First-principles data

According to PBE0-D3(BJ), the gas-phase reaction Y(MeCp)3 + NH3 → Y(MeCp)2(NH2) + MeCpH has a magnitude of the imaginary frequency at the transition state of 726 cm-1, a transition-state N-H bond length (bond being broken) of 1.566 Å, a transition-state Y-C bond length (bond being broken) of 3.646 Å, a TS C-H bond distance (bond being made) of 1.261 Å and a TS Y-N bond distance (bond being made) of 2.267 Å.
At the PBE0-D3(BJ) level, the gas-phase reaction SiMeCl3 + H2O → SiMeCl2(OH) + HCl shows a magnitude of the imaginary frequency at the transition state of 224 cm-1, a transition-state O-H bond length (bond being broken) of 1.052 Å, a transition-state Si-Cl bond length (bond being broken) of 2.565 Å, a TS Cl-H bond distance (bond being made) of 1.765 Å and a TS Si-O bond distance (bond being made) of 1.789 Å.